Computed values

| Formula | Symmetry | Case | Theory | Remark | Result |
|---|---|---|---|---|---|
| Si7C | I-42m | - | r2SCAN meta-GGA | - | volume 17.1 Å³/atom |
| MgSe2 | Pnnm | - | r2SCAN meta-GGA | - | lowest optical phonon at the zone centre (negative if imaginary) 55.38 cm⁻¹; mean lattice thermal conductivity at 300 K 7.110 W/(m K); mean lattice thermal conductivity at 300 K with a single isotope of each element 7.474 W/(m K) |
| rock-salt AlN | - | (001)-plane biaxial strain: -3.6% | r2SCAN+D3(BJ)-ATM | - | energy relative to the unstrained cell 40.19 meV/atom; mean in-plane stress, positive in tension -23.68 GPa |
| NbNiAl2 | Pmmn | on the lattice of NbNiCu2 | GGA-PBEsol | - | density of states within about 0.2 eV of the Fermi level 0.728 states/eV per atom |
| AsSeSn$_2$ | R-3m | at the lattice parameters of Sn$_2$AsTe | HSE06 hybrid DFT | - | lowest optical phonon at the zone centre (negative if imaginary) -85.26 cm⁻¹ |
| In$_2$MgS$_4$ | I-42m | - | GGA-PBEsol | - | elastic constant C33 39.18 GPa; elastic constant C44 21.54 GPa; Poisson's ratio (Hill average) 0.284 |
| Au$_3$CuSb$_4$Sn$_4$ | P-43m | - | LDA (VWN) | doubtful: it includes the strain energy of another functional's geometry | energy of mixing from AuSnSb and CuSnSb in the F-43m structure 7.946 meV/atom |
| Hg$_5$S$_2$Se$_2$Te | I-4m2 | - | GGA-PBEsol | - | shear modulus (Hill average) 14.32 GPa; Young's modulus (Hill average) 39.39 GPa; elastic constant C11 78.90 GPa; elastic constant C12 33.34 GPa; elastic constant C13 46.83 GPa; elastic constant C33 60.32 GPa |
| AlSi$_2$Zr$_6$ | P-62m | - | r2SCAN meta-GGA | - | energy of formation -0.59 eV/atom |
| GeSi3 | P3m1 | at 2 GPa | r2SCAN meta-GGA | - | volume 20.3 Å³/atom |
| AlGa$_2$Ni$_2$ | P-3m1 | (0001)-plane biaxial strain: +1% | optB86b-vdW | doubtful | energy relative to the unstrained cell 2.290 meV/atom |
| Na2TiF6 | P-31m | - | PET-MAD-S 1.6 (machine-learned potential) | - | shear modulus (Hill average) 25.84 GPa; Young's modulus (Hill average) 66.17 GPa; elastic constant C11 73.87 GPa; elastic constant C12 30.18 GPa; elastic constant C13 40.36 GPa; elastic constant C33 87.87 GPa |